First-principles data

CeEuP2 (R-3m) by r²SCAN+rVV10 → average volume per atom 25 A^3/atom
CuIrTeO6 (C2/c) by r²SCAN+U → net magnetization 0.2 μ_B/atom